Within PBE+D4, Sr2CuO2Br2 (I4/mmm) is found to have a D(E) averaged from about 0.4 eV below to about 0.4 eV above EF of 0.131 states/eV per atom.
A tungsten atom occupying a vanadium lattice site (W_V) in tetragonal rutile VO2 (+1.6% (001) epitaxial strain, dopant fraction 1/8) was studied in WC, where its D(E) averaged from about 0.4 eV below to about 0.4 eV above EF equals 0.464 states/eV per atom, its spin polarization near the Fermi level equals 75.77 %, its total spin moment per cell equals 8.925 Bohr magnetons and its maximum atom-resolved spin moment equals 1.240 Bohr magnetons.
Zr2Ti3N5 (R-3m) was studied in r2SCAN meta-GGA, where its D(E) averaged from about 0.4 eV below to about 0.4 eV above EF equals 0.382 states/eV per atom.
Within PBE+D3(BJ), an iodine atom occupying a sulfur lattice site (I_S) (site 2 of 2) in TaS2 (#166) (substituted fraction x = 1/16) is found to have a D(E) averaged from about 0.4 eV below to about 0.4 eV above EF of 0.480 states/eV per atom.
Within PBE+D3(BJ), a neutral Te interstitial in WTaSe3Te (P3m1) (24-atom cell) is found to have a D(E) averaged from about 0.4 eV below to about 0.4 eV above EF of 0.293 states/eV per atom.
Within DFT (PBEsol), Ta3Ge5Si (C2) is found to have a D(E) averaged from about 0.4 eV below to about 0.4 eV above EF of 0.319 states/eV per atom.
Ga3AsSb2 (P3m1) was studied in PW91, where its D(E) averaged from about 0.4 eV below to about 0.4 eV above EF equals 0.056 states/eV per atom.
A chlorine atom occupying a tellurium lattice site (Cl_Te) (site 1 of 2) in ScTe (#194) (6.25% Cl doping) was studied in DFT (PBEsol), where its D(E) averaged from about 0.4 eV below to about 0.4 eV above EF equals 0.650 states/eV per atom.
A sodium atom occupying a hafnium lattice site (Na_Hf) in HfTiN (#65) (substituted fraction x = 1/8) was studied in r2SCAN meta-GGA, where its D(E) averaged from about 0.4 eV below to about 0.4 eV above EF equals 0.462 states/eV per atom.
orthorhombic RuB2 was studied in DFT (PBEsol), where its D(E) averaged from about 0.4 eV below to about 0.4 eV above EF equals 0.256 states/eV per atom.
RuNi7Si4 (#12) was studied in DFT (PBEsol), where its D(E) averaged from about 0.4 eV below to about 0.4 eV above EF equals 0.456 states/eV per atom.
Within DFT-LDA, an indium atom occupying a germanium lattice site (In_Ge) in CdGeP2 (#160) (substituted fraction x = 1/7) is found to have a D(E) averaged from about 0.4 eV below to about 0.4 eV above EF of 0.234 states/eV per atom.
Within DFT (PBE), a neutral oxygen interstitial (O_i) in CrMoCN (#25) (simulation box of 32 atoms) is found to have a D(E) averaged from about 0.4 eV below to about 0.4 eV above EF of 0.454 states/eV per atom, a spin polarization near the Fermi level of 2.05 % and a maximum atom-resolved spin moment of 0.148 Bohr magnetons.
GaSn15Ge16 (#217) was studied in PW91 (remark: doubtful), where its D(E) averaged from about 0.4 eV below to about 0.4 eV above EF equals 0.117 states/eV per atom.
Within DFT (PBEsol), a neutral Ca vacancy in CaHg (Cmmm) (under +1% of biaxial strain in the (110) plane, 32-atom cell) is found to have a D(E) averaged from about 0.4 eV below to about 0.4 eV above EF of 0.642 states/eV per atom.
Within DFT (PBE), a neutral vacant niobium site (Va_Nb) (next to 2 C and 4 N) in Nb5CN4 (#87) (simulation box of 30 atoms) is found to have a D(E) averaged from about 0.4 eV below to about 0.4 eV above EF of 0.288 states/eV per atom.